When AlH3I adsorbed on Mo(110) is calculated with rev-vdW-DF2 (remark: some starts fell apart, so it may be short-lived), the net QTAIM charge on the adsorbate is -0.52 e, the adsorption-induced work function shift Δφ for a surface area of 1.12 nm² per adsorbate is -0.25 eV and the wavenumber of the stiffest harmonic adsorbate mode is 1384 1/cm.